Calculated properties

Compound	Symmetry	System	Theory	Remark	Surface energy σ [J/m^2]
Cs₄CuRbSb₂(112̄0)	R3̄m	12.7-Å-thick slab	PBEsol+D3	doubtful: it includes the strain energy of another functional's geometry	0.38